Computed values

With r2SCAN meta-GGA, we obtain for PrMnCo₄ [P6̄m2] a calculated density of 7.99 g cm⁻³ and a DOS at the Fermi level of 0.53 per eV per atom.

Calculations on GdAu₆Si₂ [P4/mmm] with DFT (PBE) yield a calculated density of 13.89 g cm⁻³, a decomposition energy (negative if stable) of 10 meV per atom, an atomisation energy per atom of 3.81 eV/atom and a DOS at the Fermi level of 0.39 per eV per atom.

Calculations on VCr₂C₂ [Cmcm] with DFT (PBE) yield a calculated density of 6.44 g cm⁻³, a decomposition energy (negative if stable) of 84 meV per atom, an atomisation energy per atom of 6.07 eV/atom and a DOS at the Fermi level of 0.76 per eV per atom.

Calculations on Ta₄BeB₇ [C2] with r2SCAN meta-GGA yield a calculated density of 12.07 g cm⁻³, a decomposition energy (negative if stable) of 31 meV per atom, an atomisation energy per atom of 7.29 eV/atom and a DOS at the Fermi level of 0.22 per eV per atom.

With r2SCAN meta-GGA, we obtain for MgTi₄N₂ [R3m] a calculated density of 4.23 g cm⁻³, an atomisation energy per atom of 5.47 eV/atom and a DOS at the Fermi level of 0.75 per eV per atom.

Calculations on Fe₅Pd₃B [Pm] with r2SCAN meta-GGA yield a calculated density of 8.92 g cm⁻³, a decomposition energy (negative if stable) of 216 meV per atom, an atomisation energy per atom of 4.59 eV/atom and a DOS at the Fermi level of 0.66 per eV per atom.

Experimentally, Si (Fd-3m) has a cohesive energy of 4.64 eV per atom (at 0 K). Experimentally, Si (phase not stated) has a density of 2.33 g/cm³ (p+ diffused layer). Calculations on Si [P6₂22] with r2SCAN meta-GGA yield a calculated density of 2.59 g cm⁻³, a decomposition energy (negative if stable) of 247 meV per atom and an atomisation energy per atom of 4.42 eV/atom.

With r2SCAN meta-GGA, we obtain for Sc2PtSn [Pmn21] a calculated density of 7.96 g cm⁻³, a decomposition energy (negative if stable) of 58 meV per atom, an atomisation energy per atom of 5.24 eV/atom and a DOS at the Fermi level of 0.21 per eV per atom.

In experiments on ZrSiSe (P4/nmm), the density is 5.98 g/cm³ (tetragonal, X-ray density). Calculations on ZrSiSe [P4/nmm] with DFT (PBE) yield a calculated density of 5.81 g cm⁻³, a decomposition energy (negative if stable) of -81 meV per atom, an atomisation energy per atom of 5.55 eV/atom and a DOS at the Fermi level of 0.09 per eV per atom.

With r2SCAN meta-GGA, we obtain for CsCl-type NiIn a calculated density of 9.54 g cm⁻³, a decomposition energy (negative if stable) of 106 meV per atom, an atomisation energy per atom of 3.64 eV/atom and a DOS at the Fermi level of 0.43 per eV per atom.

Calculations on MgSeO₃ [Pnma] with r2SCAN meta-GGA yield a calculated density of 4.42 g cm⁻³, a decomposition energy (negative if stable) of 37 meV per atom and an atomisation energy per atom of 4.31 eV/atom.

With r2SCAN+rVV10, we obtain for Sc2CBr2 [P-3m1] a calculated density of 4.37 g cm⁻³, a decomposition energy (negative if stable) of -56 meV per atom and an atomisation energy per atom of 5.35 eV/atom.